Compound	Symmetry	Case	Method	Remark	¹⁷O C$_{Q}$ [MHz]	Site spin magnetisation (Voronoi-cell integration) [electrons]
HfO2	Pca21	C on O's site next to Y on Hf's site, charge 0, spin 1/2, on the O site with 4 Hf at a mean 2.18 Å, about C1 symmetry, nucleus: O with 3 Hf at 2.04 to 2.14 Å, 2.68 Å from the atom with the most spin	r2SCAN on HSE06 geometries	the electron may be partly the host's own	1.48	0.039